We ran r2SCAN on Ti substituting for Ru at the Σ9 (221)[1-10] symmetric tilt grain boundary in CsCl-type RuAl (substituting on the most open Ru site, one solute atom per 0.80 nm²) (remark: not checked against measurements) and found that its energy of the segregated solute minus that of the solute on a substitutional site in bulk RuAl is 0.53 eV.